DFT results

orthorhombic TaNbO5 (space group Pmc21), +1.2% biaxial strain in the (010) plane by DFT (PBEsol) (remark: doubtful) → unit-cell parameter b 5.693 angstrom